Calculated properties

Within r²SCAN, Cu2CdSiTe3Se (No. 8) is found to have a calculated smallest direct gap of 0.659 eV.
ordered MgSn0.5Si0.5N2 (No. 121) (at 20 gigapascals) was studied in r²SCAN, where its change in volume equals -9.367 %.